Computed values

Within HSE06+SOC, holes in trigonal Cd3Te2S (P3m1, No. 156) is found to have a maximum S²σ/τ at 600 K for abs(S) ≥ 100 μV/K of 7.4 ×10¹⁰ W/(m K² s) and a maximum S²σ/τ at 900 K for abs(S) ≥ 100 μV/K of 12 ×10¹⁰ W/(m K² s).